DFT results

Q: What does HSE give for BaPdTe (I41md)?
A: The computed band gap is 1.02 eV.

Task: estimate the HSE result for AlRhRuSi(1 1 0) (F-43m, no. 216) (film 8.3 angstroms in thickness).
Answer: computed band gap 0.00 eV

Task: estimate the GAM result for the (010) surface of RhCu5Al6 (Cmmm) (12.6 Å film).
Answer: computed band gap 0.00 eV

Task: estimate the r²SCAN result for CoRhScSi2 (I-4m2, no. 119).
Answer: computed band gap 0.00 eV

Q: What does GGA-PBEsol give for iron trialuminide (FeAl3) (P42/mnm, no. 136) (remark: doubtful: the gap is so narrow that the bands may be crossed or inverted)?
A: The computed band gap is 0.06 eV.

Task: estimate the r²SCAN result for ordered In0.5Ga0.5As(0 1 0) (Pmc21, no. 26) (film 7.2 angstroms in thickness).
Answer: computed band gap 1.29 eV
In the lab, bulk In0.5Ga0.5As (alloy, F-43m) shows a band gap of 0.81 eV.

Q: What does r²SCAN give for Cu4Ni3Hf2 (C2/m, no. 12)?
A: The computed band gap is 0.00 eV.

Q: What does HISS give for AlZr2HfN (Cmcm, no. 63)?
A: The computed band gap is 0.00 eV.

Q: What does HISS give for Sc2Al3Ge2 (C2/m)?
A: The computed band gap is 0.00 eV.

Q: What does TASK give for PdPt4Zr(0 1 0) (Cmcm, no. 63) (film 17.8 angstroms in thickness)?
A: The computed band gap is 0.00 eV.

Q: What does r²SCAN+rVV10 give for a sheet of GeAs2Te4 (R-3m, no. 166) (2L)?
A: The computed band gap is 0.49 eV.

Task: estimate the HSE result for a (100) film of Rb2NiH4 (about 9 Å thick (on the ordered crystal's own axes), with Cl for the outermost H).
Answer: computed band gap 2.80 eV

Q: What does HSE give for ZrPd6Sb (P4/mmm)?
A: The computed band gap is 0.00 eV.

Q: What does PBEsol+DMFT give for V5Ta (P2/m, no. 10)?
A: The computed band gap is 0.00 eV.

Q: What does HISS give for AgCsTeCl6(11-20) (P312, no. 149) (film 3.5 angstroms in thickness) (remark: doubtful: a missing or small moment may come from starting with too little spin, or none)?
A: The computed band gap is 0.54 eV.

Task: estimate the HSE result for AlNiPtCo (R3m, no. 160).
Answer: computed band gap 0.00 eV

Task: estimate the HSE result for Mg5AgIn4 (P4/mmm).
Answer: computed band gap 0.00 eV

Task: estimate the HISS result for Fe4ScSi2(0 0 1) (P42/mnm, no. 136) (film 7.4 angstroms in thickness).
Answer: computed band gap 0.00 eV

Task: estimate the OFR2 result for CuRhYLa (F-43m, no. 216).
Answer: computed band gap 0.00 eV

Q: What does OFR2 give for Ni5Co (P2/m, no. 10)?
A: The computed band gap is 0.00 eV.

Task: estimate the HISS result for Zn2Rh2Y(1 0 1) (P4/mbm, no. 127) (film 11.2 angstroms in thickness).
Answer: computed band gap 0.00 eV

Q: What does MS-PBEl give for the (110) surface of BaCa2Mg (P4/mmm) (5.5 Å film)?
A: The computed band gap is 0.00 eV.

Task: estimate the N12 result for the (110) surface of MnRuCoSn (F-43m) (4.3 Å film).
Answer: computed band gap 0.00 eV

Q: What does r²SCAN give for ordered Sr0.8Ca0.2O(1 1 0) (I4/m, no. 87) (film 16.9 angstroms in thickness)?
A: The computed band gap is 2.71 eV.